Simulation summary

When the reaction C2H3O2* → C2H2O + HO* at a full inhibitor layer of acetic acid (bound by AcOH → C2H3O2* + ½ H2; 7.2 per nm²) on clean (111) surface of platinum (1.67 nm² cell) is calculated with optB88-vdW//r2SCAN+rVV10 (remark: r2SCAN+rVV10 missed its lab check on layers' densities and losses; a higher saddle may lie on the way; the saddle may be that of another motion), the activation barrier is 3.31 eV. We ran r2SCAN+rVV10 on H2 adsorbed on amorphous HfO2 with 6.7 OH per nm², carrying the product of O-H* + Mo(NtBu)2(NMe2)2 → O-Mo(NtBu)2(NMe2)* + HNMe2 (2.39 nm² cell) (remark: one patch of a glass that a learned potential made; the reference surface relaxed to a lower form) and found that its shortest distance from the molecule's H to the surface's O is 2.57 Å and its net Bader charge of the adsorbed molecule is -0.01 e. When MoCl5 adsorbed on a full inhibitor layer of butanethiol (bound by BuSH → C4H9S* + ½ H2; 5.0 per nm²) on Mo(110) with a (2×1) array of threefold-coordinated O adatoms at a coverage of 0.5 ML (1.82 nm² cell) is calculated with transition-state theory on rev-vdW-DF2//r2SCAN+rVV10 (remark: not checked against measurements; each molecule is taken to wait as the bound ion; the adsorbed precursor is ionized, so this holds only at about one per cell; with estimated vibrations), the Arrhenius activation energy of molecular desorption (400 °C) is 1.17 eV, the log10 of the rate constant of molecular desorption in s⁻¹ (250 °C) is 5.6, the log10 of the rate constant of molecular desorption in s⁻¹ (400 °C) is 8.1 and the log10 of the rate constant of molecular desorption in s⁻¹ (550 °C) is 9.7. We ran rev-vdW-DF2//r2SCAN+rVV10 on H2 adsorbed on O-Ru(C<sub>5</sub>H<sub>5</sub>)*-bearing amorphous Al<sub>2</sub>O<sub>3</sub> (7.2 OH per nm²) from O-H* + Ru(C5H5)2 → O-Ru(C<sub>5</sub>H<sub>5</sub>)* + C5H6 (1.11 nm² cell) (remark: not checked against measurements; a bond of the adsorbed molecule is much longer than in the gas; one patch of a glass that a learned potential made; the slab has a lower form) and found that its molecular adsorption energy (negative if bound) is -0.14 eV. When the reaction O-H* + Ru(dmpd)2 → O-Ru(dmpd)* + Hdmpd (Ru(dmpd)2 = bis(2,4-dimethylpentadienyl)ruthenium) on OH-terminated amorphous TiO<sub>2</sub> (4.1 OH nm⁻²) (1.46 nm² cell, gas at 10 Pa) is calculated with transition-state theory on HSE06-D3(BJ)//r2SCAN+rVV10 (remark: r2SCAN+rVV10 missed its lab check on sticking probabilities; one patch of a glass that a learned potential made), the log10 of the reaction probability per collision (250 °C) is -0.5. We ran transition-state theory on optB88-vdW//r2SCAN+rVV10 on the reaction HfCl4 → HfCl3* + Cl* at a full inhibitor layer of butylsilane (bound by SiH3(nBu) → SiC4H10* + H2; 6.3 per nm²) on bare Ru(0001) (1.57 nm² cell, gas at 10 Pa) (remark: not checked against measurements; from a constrained structure, not a true saddle; the final products' energy is unknown; the inhibitors move aside, over an unknown barrier; the reference layer relaxed to a lower form; with estimated vibrations) and found that its log10 of the net rate per site in s⁻¹, ignoring competing reactions (150 °C) is -56.9, its log10 of the net rate per site in s⁻¹, ignoring competing reactions (250 °C) is -46.1 and its log10 of the net rate per site in s⁻¹, ignoring competing reactions (350 °C) is -38.8. We ran r2SCAN+rVV10 on the reaction MoOCl4 → MoCl4* + O* on NH<sub>2</sub>- and H-passivated Si(100)-(2×1) with one of each on every dimer and the NH<sub>2</sub> groups lined up on a single side of the row (1.18 nm² cell) (remark: not checked against measurements) and found that its reaction energy (from the separated reactants to the adsorbed products, with the surface annealed) is -3.13 eV. When the reaction HfCl4 → HfCl3* + Cl* at a full inhibitor layer of 1-hexene (bound by BuCHCH2 → C6H11* + ½ H2; 2.7 per nm²) on bare Cu(111) (1.48 nm² cell, gas at 10 Pa) is calculated with transition-state theory on optB88-vdW//r2SCAN+rVV10 (remark: not checked against measurements; the inhibitors move aside, over an unknown barrier; the product can fall back, so it assumes a further step that takes 1 s; the top may be a constrained point on the way into the layer; with estimated vibrations), the log10 of the net rate per site in s⁻¹, ignoring competing reactions (150 °C) is -3.9, the log10 of the net rate per site in s⁻¹, ignoring competing reactions (250 °C) is -5.5 and the log10 of the net rate per site in s⁻¹, ignoring competing reactions (350 °C) is -6.5. We ran transition-state theory on optB88-vdW//r2SCAN+rVV10 on the reaction O-H* + RuO4 → O-RuO3(OH)* on hydroxylated rutile SnO<sub>2</sub>(110) surface, terminal OH density 4.7 nm⁻² and bridging OH density 4.7 nm⁻² (1.29 nm² cell, gas at 10 Pa) (remark: r2SCAN+rVV10 missed its lab check on sticking probabilities; includes a surface proton's move; sensitive to the slab's thickness; the product is barely a minimum) and found that its log10 of the reverse rate constant in s⁻¹ (250 °C) is 12.6. When the reaction Ru(dmbd)(CO)3 → Ru(dmbd)(CO)2* + CO (Ru(dmbd)(CO)3 = tricarbonyl(2,3-dimethylbutadiene)ruthenium) on amorphous Si<sub>3</sub>N<sub>4</sub> surface with 4.3 F atoms and 4.3 NH groups per nm² (1.16 nm² cell, gas at 10 Pa) is calculated with transition-state theory on optB88-vdW//r2SCAN+rVV10 (remark: r2SCAN+rVV10 missed its lab check on sticking probabilities; a higher saddle may lie on the way; an unconfirmed saddle; an upper limit; its edge-sharing tetrahedra may be unusually reactive; one patch of a glass that a learned potential made; the slab has a lower form), the Arrhenius activation energy of the reaction from the adsorbed state (250 °C) is 1.70 eV, the log10 of the rate constant of the reaction from the adsorbed state in s⁻¹ (250 °C) is -3.0 and the log10 of the reaction probability per collision (250 °C) is -12.7. When the reaction MoCl5 → MoCl4* + Cl* at a full inhibitor layer of pinacolborane (bound by HBpin → BC6H12O2* + ½ H2; 2.7 per nm²) on clean (110) surface of tungsten (1.48 nm² cell) is calculated with rev-vdW-DF2//r2SCAN+rVV10 (remark: not checked against measurements; the inhibitors move aside, over an unknown barrier), the reaction energy (from the separated reactants to the adsorbed products) is -3.39 eV. When the reaction O-H* + Ru(PhEt)(Et-chd) → O-Ru(Et-chd)(PhEt·H)* (Ru(PhEt)(Et-chd) = (1-ethyl-1,4-cyclohexadiene)(ethylbenzene)ruthenium) on model native oxide of Mo: a-MoO<sub>3</sub>, 4.1 OH nm⁻² (1.46 nm² cell) is calculated with optB88-vdW//r2SCAN+rVV10 (remark: r2SCAN+rVV10 missed its lab check on barriers; a higher saddle may lie on the way; a lower path may exist; one patch of a glass that a learned potential made), the activation barrier (from the adsorbed state) is 1.64 eV and the transition-state energy (relative to the separated reactants) is -0.74 eV. When the reaction RuCpEt(CO)2 → C9H9O2Ru* + H* (by C-H scission; RuCpEt(CO)2 = dicarbonyl(cyclopentadienyl)(ethyl)ruthenium) on disordered RuO<sub>2</sub> adlayer on Ru(0001) with surface OH coverage of 3.8 per nm² (model of native RuOx on Ru) (1.57 nm² cell, gas at 10 Pa) is calculated with transition-state theory on optB88-vdW//r2SCAN+rVV10 (remark: r2SCAN+rVV10 missed its lab check on sticking probabilities; its electronic state is in doubt; one patch of a glass that a learned potential made; the product can fall back, so it assumes a further step that takes 1 s), the log10 of the net rate per site in s⁻¹, ignoring competing reactions (150 °C) is 3.7, the log10 of the net rate per site in s⁻¹, ignoring competing reactions (250 °C) is 0.4, the log10 of the net rate per site in s⁻¹, ignoring competing reactions (350 °C) is -2.0 and the log10 of the net rate per site in s⁻¹, ignoring competing reactions (450 °C) is -3.8. When the reaction O-H* + MoO2Cl2 → O-MoO2Cl* + HCl at a full inhibitor layer of (dimethylamino)trimethylsilane (bound by SiMe3(NMe2) + H* → SiC3H9* + C2H7N; 3.3 per nm²), less one molecule per cell, on Si<sub>0.5</sub>Ge<sub>0.5</sub>(100) carrying OH on the Si and H on the Ge of each dimer, alternately on either side of the row (1.22 nm² cell) is calculated with HSE06-D3(BJ)//r2SCAN+rVV10 (remark: not checked against measurements; one random arrangement of the alloy), the transition-state energy (relative to the separated reactants) is -0.21 eV, the activation barrier (from the adsorbed state) is 0.73 eV, the shift of the transition-state energy by the inhibitor (inhibited less uninhibited surface, each at its best site) is 0.12 eV, the reaction energy (from the separated reactants to the adsorbed products) is -0.44 eV and the reaction energy (from the separated reactants to the separated products) is -0.32 eV. We ran transition-state theory on rev-vdW-DF2//r2SCAN+rVV10 on the reaction [C6H3N3]H* + RuO4 → [C6H3N3]ORuO2(OH)* at a full inhibitor layer of benzotriazole (bound by benzotriazole → C6H4N3* + ½ H2; 5.0 per nm²), less one molecule per cell, on TiN (100), bare (1.78 nm² cell, gas at 10 Pa) (remark: not checked against measurements; the adsorbed precursor is ionized, so this holds only at about one per cell; with estimated vibrations) and found that its log10 of the net rate per site in s⁻¹, ignoring competing reactions (250 °C) is -4.2. When H2 adsorbed on a full inhibitor layer of dichlorodimethylsilane (bound by SiMe2Cl2 + H* → SiC2H6Cl* + HCl; 2.8 per nm²) on OH-terminated amorphous SiO<sub>2</sub> (4.1 OH nm⁻²) (1.45 nm² cell) is calculated with transition-state theory on HSE06-D3(BJ)//r2SCAN+rVV10 (remark: r2SCAN+rVV10 missed its lab check on layers' densities and losses; one patch of a glass that a learned potential made; the slab has a lower form), the log10 of the rate constant of molecular desorption in s⁻¹ (150 °C) is 12.7, the log10 of the rate constant of molecular desorption in s⁻¹ (250 °C) is 12.7, the log10 of the rate constant of molecular desorption in s⁻¹ (350 °C) is 12.7 and the log10 of the rate constant of molecular desorption in s⁻¹ (450 °C) is 12.6. When the reaction MoH(C5H5)2* + H2 → MoH2(C5H5)2* + H* (with that H on an atom that held the fragment, and then MoC10H12 leaves to the gas) on amorphous Ta<sub>2</sub>O<sub>5</sub> carrying chemisorbed O-MoH(C<sub>5</sub>H<sub>5</sub>)<sub>2</sub>* (from MoCp2H2 + O-H*, H<sub>2</sub> eliminated), 4.7 OH per nm² (1.27 nm² cell, gas at 10 Pa) is calculated with transition-state theory on ωB97M-V//r2SCAN+rVV10 (remark: not checked against measurements; a lower path may exist; one patch of a glass that a learned potential made; the precursor's own reaction is doubtful; the slab has a lower form), the Arrhenius activation energy of the reaction from the adsorbed state (250 °C) is 1.11 eV, the log10 of the rate constant of the reaction from the adsorbed state in s⁻¹ (250 °C) is 0.9, the log10 of the reverse rate constant in s⁻¹ (250 °C) is 1.5 and the log10 of the reaction probability per collision (250 °C) is -11.9. When the reaction Hf(NMe2)4 → Hf(NMe2)3* + NMe2* (Hf(NMe2)4 = tetrakis(dimethylamido)hafnium) on pristine tetragonal W<sub>2</sub>N(001) adopting the β-Mo<sub>2</sub>N structure (1.46 nm² cell) is calculated with r2SCAN+rVV10 (remark: not checked against measurements; the slab has a lower form), the reaction energy (from the separated reactants to the adsorbed products) is -4.68 eV. When the reaction MoCl5 → MoCl4* + Cl* at a full inhibitor layer of butanal (bound by butanal + H* → C4H9O*; 3.0 per nm²), less one molecule per cell, on hydroxylated monoclinic ZrO2(-111), with 4.5 bridging OH per nm² (1.33 nm² cell) is calculated with optB88-vdW//r2SCAN+rVV10 (remark: not checked against measurements; an unconfirmed saddle; the true top may be higher), the transition-state energy (relative to the separated reactants) is -2.54 eV and the shift of the transition-state energy by the inhibitor (inhibited less uninhibited surface, each at its best site) is 0.19 eV. We ran transition-state theory on rev-vdW-DF2//r2SCAN+rVV10 on the reaction HfCl4 → HfCl3* + Cl* at a full inhibitor layer of (dimethylamino)trimethylsilane (bound by SiMe3(NMe2) + H* → SiC3H9* + C2H7N; 2.8 per nm²), less one molecule per cell, on wz-CoO(0001) with 5.7 bridging OH nm⁻², as a model of the native oxide on cobalt (1.40 nm² cell, gas at 10 Pa) (remark: not checked against measurements; this method nearly closes the oxide's gap; with estimated vibrations) and found that its Arrhenius activation energy of the reaction from the adsorbed state (250 °C) is 0.27 eV, its log10 of the rate constant of the reaction from the adsorbed state in s⁻¹ (250 °C) is 10.5, its log10 of the reverse rate constant in s⁻¹ (250 °C) is 9.3 and its log10 of the forward rate per site in s⁻¹, ignoring the reverse reaction (250 °C) is 4.1. When tricarbonyl(2,3-dimethylbutadiene)ruthenium adsorbed on hydroxylated hexagonal La2O3(0001), with 10.0 OH per nm² (1.20 nm² cell) is calculated with transition-state theory on optB88-vdW//r2SCAN+rVV10 (remark: not checked against measurements; the slab has a lower form; the surface has many forms, and lower ones may exist), the Arrhenius activation energy of molecular desorption (250 °C) is 0.79 eV, the log10 of the rate constant of molecular desorption in s⁻¹ (150 °C) is 8.5, the log10 of the rate constant of molecular desorption in s⁻¹ (250 °C) is 10.3, the log10 of the rate constant of molecular desorption in s⁻¹ (350 °C) is 11.5 and the log10 of the rate constant of molecular desorption in s⁻¹ (450 °C) is 12.4. When the reaction O-H* + MoO2Cl2 → O-MoO2Cl* + HCl on GaN(0001) with three OH and one H<sub>2</sub>O per four surface Ga atoms (1.05 nm² cell) is calculated with HSE06-D3(BJ)//r2SCAN+rVV10 (remark: r2SCAN+rVV10 missed its lab check on barriers; a lower path may exist; includes a rearrangement of the surface; other bonds change too; the polar slab has an unscreened field; the slab has a lower form), the activation barrier (from the adsorbed state) is 1.10 eV. We ran transition-state theory on rev-vdW-DF2//r2SCAN+rVV10 on the reaction C2H5O* → C2H4O + H* at a full inhibitor layer of ethanol (bound by EtOH → C2H5O* + H*; 5.1 per nm²) on bare C54-TiSi2(001) (1.57 nm² cell) (remark: r2SCAN+rVV10 missed its lab check on layers' densities and losses; a lower path may exist; the slab has a lower form; with estimated vibrations) and found that its log10 of the rate constant of the forward reaction in s⁻¹ (250 °C) is -2.2.